{"formula": "o-hafnia", "sg": "Pca21, orthorhombic", "case": "La–F complex (La_Hf–F_O), charge -1, spin 1/2, on the O site with 3 Hf at a mean 2.10 Å, about C1 symmetry, nucleus: Hf with 7 O at 2.06 to 2.22 Å, 3.36 Å from the atom with the most spin", "xc": "HSE06 hybrid DFT", "remark": "hardly checked against measurements for such a metal; this charge is never the stable one; the electron may be partly the host's own; the orbital term is left out, and may be large; the isotropic part lacks core polarization", "hafnium-177 hyperfine interaction tensor eigenvalue closest to zero [MHz]": 27.4, "hafnium-177 hyperfine interaction tensor eigenvalue with the middle absolute value [MHz]": 29.3, "¹⁷⁷Hf HFC principal value A_ii (greatest in magnitude) [MHz]": 30.8}
{"formula": "reaction Ir(EtCp)(cod)* → Ir(cyclo[C(CHCH3)CHCHCHCH])(cod)* + H* on Ir(111) precovered with 5.6 CO per nm²", "case": "1.61 nm² cell, cod: 1,5-cyclooctadiene", "xc": "harmonic transition-state theory on optB88-vdW//rev-vdW-DF2", "remark": "the same calculation in rev-vdW-DF2 missed its lab check on clean surfaces' barriers; the barrier may be too high, as the path starts above the reactants' lowest state; only an estimate, as no saddle converged; may be too fast, as any rise to the separated fragments isn't counted", "log10(k_f/s⁻¹) at 200 °C": 2.0, "log10(k_f/s⁻¹) at 300 °C": 3.9, "log10(k_f/s⁻¹) at 400 °C": 5.3}
{"formula": "transition state for the gas-phase protolysis reaction WOCl3I + HI → WOCl2I2 + HCl", "case": "on the singlet surface", "xc": "ωB97X-D3(BJ)", "magnitude of the imaginary wavenumber [1/cm]": 412, "overall charge on the first reactant's atoms by Hirshfeld (stockholder) partitioning [e]": -0.16}
{"formula": "ZnInGaO4", "sg": "R3m", "case": "interstitial Co, with the pure elements as reservoirs", "xc": "rev-vdW-DF2 with HSE06 band edges", "remark": "a lower state may be missing; not checked against measurements", "formation energy for E_F in the middle of the band gap [eV]": 1.53, "favoured charge state with the Fermi energy at the middle of the band gap [e]": 2}